First-principles data

compound	case	theory	remark	result
O vacancy with added 2 F near the interface of amorphous Al2O3 on β-Ga2O3(-201)	1.1 angstroms inside the Al2O3 (amorphous) from interface 1	r²SCAN	one site in one model; a lower structure may be missing; not checked against measurements	binding energy (positive if bound) relative to 2 separate atoms of interstitial F 5.2 Å into the amorphous Al2O3 (Fermi level at the VBM of β-Ga2O3) 2.38 eV; binding energy (positive if bound) relative to 2 separate atoms of interstitial F 5.2 Å into the amorphous Al2O3 (Fermi level at mid-gap of β-Ga2O3) 4.88 eV
O vacancy with added 2 F near the interface of Al2O3 on Al0.25Ga0.75N(0001)	1.1 Å from the N-face Al0.25Ga0.75N (000-1) interface (interface 2) into the amorphous Al2O3	HSE	one site in one model; a nearby site is lower; a lower state of another sort isn't counted; a lower structure may be missing; not checked against measurements	binding energy (positive if bound) relative to 2 separate atoms of interstitial F 5.2 Å into the amorphous Al2O3 (Fermi level at the VBM of Al0.25Ga0.75N) 3.47 eV